DFT results

| Compound | System | Functional | Shortest adsorbate–surface C–Mo distance (C of the adsorbate, Mo of the surface) [Å] | Shortest adsorbate–surface N–Mo distance (N of the adsorbate, Mo of the surface) [Å] | max. intramolecular C-C elongation (adsorbed vs. gas phase) [%] | Total Bader charge of the adsorbed molecule [e] |
|---|---|---|---|---|---|---|
| bare Mo(110) | 1,3-dimethylimidazol-2-ylidene adsorbed, 1.12 nm² cell | r2SCAN+rVV10 | 2.12 | 2.11 | 8 | -1.12 |